As measured, unstrained MnB2 (AlB2 type, P6/mmm) has a saturation moment per atom of 0.0833 μB (bulk magnetic measurements). MnB2 (P6/mmm) (on the lattice of NbB2) was studied in MS-PBEl, where its total magnetic moment per atom equals 1.1 μ_B/atom. Within DFT-HSE06, ReHfSe₃Te (Pm, #6) (remark: doubtful: it includes the strain energy of another functional's geometry) is found to have a heat of formation of -0.6 eV atom⁻¹. Within DFT-PBEsol, ordered Cd₀.₂₅Zn₀.₇₅Se (I4̄2m, #121) is found to have an elastic stiffness coefficient c33 of 81.02 GPa, an elastic stiffness coefficient c44 of 34.04 GPa, a Poisson's ratio from the Hill-averaged bulk and shear moduli of 0.325, a polycrystalline longitudinal sound velocity of 4.160 km s⁻¹, a transverse elastic wave velocity in the polycrystal of 2.117 km s⁻¹ and a Debye temperature from elastic constants of 245.7 K. Mn₂Ag₂ZnO₆ (R3̄, #148) was studied in DFT-r2SCAN, where its total magnetic moment per atom equals 0.5 μ_B/atom.